First-principles data

At the RPBE//rev-vdW-DF2 level, the elementary step BH3* → BH2* + H* on Cl-covered Mo(110) with 5.3 preadsorbed Cl atoms per nm² (periodic surface cell of 1.12 square nanometres) (remark: the layer rearranges into a higher form than its reference, and a lower one may exist) shows an Ea,rev (from separately adsorbed products) of 0.50 eV.